{"formula": "Cu₂Zn", "sg": "Cmmm, No. 65", "xc": "r2SCAN", "absorption cross section per unit volume of a small sphere in water from 400 to 700 nm [μm²/μm³]": 27, "absorption cross section per unit volume of a small sphere in water from 700 to 1350 nm [μm²/μm³]": 0.55}
{"formula": "K₂HfSb₂O₆", "sg": "P-3m1, No. 164", "xc": "r2SCAN+rVV10", "electron effective mass m* [m_e]": 0.82}